DFT results

We ran vdW-DF-cx on Chevrel-phase NaMo6Se8 (+2% biaxial strain in the (10-10) plane) and found that its DOS within ~0.4 eV of E_F is 0.524 states/eV per atom. We ran GGA-PBE on HfTiTaN3 (P-3m1, trigonal) and found that its DOS within ~0.4 eV of E_F is 0.375 states/eV per atom. We ran r²SCAN on Ti3MoAl8 (Amm2) (-0.75% uniaxial strain along [100]) and found that its DOS within ~0.4 eV of E_F is 0.495 states/eV per atom, its E(ε) − E(0) is 0.522 meV per atom and its applied uniaxial stress (σ > 0 for tension) is -1.309 GPa. We ran GGA-PBE on Ti3TaCo12 (R-3m, rhombohedral) (-1.2% biaxial strain in the (0001) plane) and found that its DOS within ~0.4 eV of E_F is 1.141 states/eV per atom.